Within SCAN, Sc2S (space group #186) is found to have an electronic DOS in a window of about ±0.2 eV centered on the Fermi energy of 0.909 states/eV per atom.
Within PBEsol, LiTiPt6 (space group #123) is found to have an electronic DOS in a window of about ±0.2 eV centered on the Fermi energy of 0.747 states/eV per atom.
NiCo6In (space group #123) was studied in LDA, where its electronic DOS in a window of about ±0.2 eV centered on the Fermi energy equals 1.438 states/eV per atom, its near-E_F spin polarization equals -69.94 %, its highest spin magnetic moment among all atomic sites equals 1.602 Bohr magnetons, its MAE (positive for easy axis) equals 0.031 meV/atom, its MCA energy density (+ easy axis, − easy plane) equals 0.454 MJ/m³ and its orbital magnetic moment μ_L of the most magnetic species equals 0.078 Bohr magnetons.
Ti4W5 (space group #164) ((10-10)-plane biaxial strain: -1%) was studied in r2SCAN, where its electronic DOS in a window of about ±0.2 eV centered on the Fermi energy equals 1.149 states/eV per atom, its strain energy per atom equals 3.281 meV/atom and its avg. in-plane stress (+ = tension) equals -3.221 GPa.
Within LDA+SOC, ZrNbC2 (space group P4/mmm) (on the lattice of TiNbC2) is found to have an electronic DOS in a window of about ±0.2 eV centered on the Fermi energy of 0.289 states/eV per atom and an average band velocity magnitude at E_F of 7.010 10⁵ m/s.
Within PBEsol, Cr4CoNiB4 (space group #47) ((100)-plane biaxial strain: -2%) is found to have an electronic DOS in a window of about ±0.2 eV centered on the Fermi energy of 0.672 states/eV per atom, a strain energy per atom of 10.45 meV/atom and an avg. in-plane stress (+ = tension) of -9.817 GPa.
RuPtNi3Al5 (space group #99) was studied in LDA, where its electronic DOS in a window of about ±0.2 eV centered on the Fermi energy equals 0.403 states/eV per atom.
Within LDA, Nb2Co3Cu (space group #166) (+2% biaxial strain parallel to (10-10), zero out-of-plane strain) is found to have an electronic DOS in a window of about ±0.2 eV centered on the Fermi energy of 1.492 states/eV per atom.
Within rev-vdW-DF2, Sb3SeS (space group #63) (remark: doubtful) is found to have an electronic DOS in a window of about ±0.2 eV centered on the Fermi energy of 0.355 states/eV per atom.
tetragonal rutile VO2 ([110], [001] shear strain component = +1.12%) was studied in r2SCAN, where its electronic DOS in a window of about ±0.2 eV centered on the Fermi energy equals 0.457 states/eV per atom, its near-E_F spin polarization equals 100 %, its highest spin magnetic moment among all atomic sites equals 0.960 Bohr magnetons, its strain energy per atom equals 0.503 meV/atom and its shear stress τ equals 1.464 GPa.
Within PBEsol, Ir3Pt4 (space group #44) is found to have an electronic DOS in a window of about ±0.2 eV centered on the Fermi energy of 1.396 states/eV per atom.
L12 Pt3Al ((111)-plane biaxial strain: -1%) was studied in r2SCAN, where its electronic DOS in a window of about ±0.2 eV centered on the Fermi energy equals 0.638 states/eV per atom, its average band velocity magnitude at E_F equals 4.037 10⁵ m/s, its strain energy per atom equals 4.312 meV/atom and its avg. in-plane stress (+ = tension) equals -4.826 GPa.
Cu2HgPbSe2Te2 (space group #5) was studied in HSE06, where its electronic DOS in a window of about ±0.2 eV centered on the Fermi energy equals 0.077 states/eV per atom.
Within PBEsol, ZnTaNi2 (space group P4/mmm) is found to have an electronic DOS in a window of about ±0.2 eV centered on the Fermi energy of 0.589 states/eV per atom, a shear modulus (VRH average) of 71.24 GPa, a Hill Young's modulus E_H of 190.4 GPa, a C11 of 258.2 GPa, a C12 of 157.8 GPa and a C13 of 170.3 GPa.
YPt2Sn2 (space group #139) was studied in HSE12, where its electronic DOS in a window of about ±0.2 eV centered on the Fermi energy equals 0.343 states/eV per atom.
Au3Mg4 (space group #139) was studied in PBEsol, where its electronic DOS in a window of about ±0.2 eV centered on the Fermi energy equals 0.313 states/eV per atom, its shear modulus (VRH average) equals 21.77 GPa, its Hill Young's modulus E_H equals 59.44 GPa, its C11 equals 84.33 GPa, its C12 equals 78.47 GPa and its C13 equals 54.58 GPa.
Within PBEsol, PdCu2Te6 (space group P-31m) (+0.5% biaxial strain in the (0001) plane) is found to have an electronic DOS in a window of about ±0.2 eV centered on the Fermi energy of 0.517 states/eV per atom, a strain energy per atom of 0.353 meV/atom and an avg. in-plane stress (+ = tension) of 0.547 GPa.
Within r2SCAN, Ta4Pt5Pd (space group #123) (+1.5% uniaxial strain parallel to [100]) is found to have an electronic DOS in a window of about ±0.2 eV centered on the Fermi energy of 0.620 states/eV per atom and a uniaxial normal stress (compression negative) of 4.385 GPa.
Within PBEsol, TaCoNi2Al4 (space group #123) is found to have an electronic DOS in a window of about ±0.2 eV centered on the Fermi energy of 0.426 states/eV per atom, a near-E_F spin polarization of 0.12 % and a highest spin magnetic moment among all atomic sites of 0.792 Bohr magnetons.
GdTe2 (space group P4/nmm) was studied in HSE06 (remark: doubtful), where its electronic DOS in a window of about ±0.2 eV centered on the Fermi energy equals 0.149 states/eV per atom.
Ir2Ni (space group #12) was studied in r2SCAN, where its electronic DOS in a window of about ±0.2 eV centered on the Fermi energy equals 1.051 states/eV per atom, its near-E_F spin polarization equals -20.61 % and its highest spin magnetic moment among all atomic sites equals 0.710 Bohr magnetons.
Within GW (G0W0 from PBE), MoZrN2 (space group #187) is found to have an electronic DOS in a window of about ±0.2 eV centered on the Fermi energy of 0.403 states/eV per atom.
Zn4PbTe5 (space group R-3m) was studied in HSE06, where its electronic DOS in a window of about ±0.2 eV centered on the Fermi energy equals 0.178 states/eV per atom.
Within SCAN+rVV10, NbSn2S2Se4 (space group #156) is found to have an electronic DOS in a window of about ±0.2 eV centered on the Fermi energy of 0.551 states/eV per atom.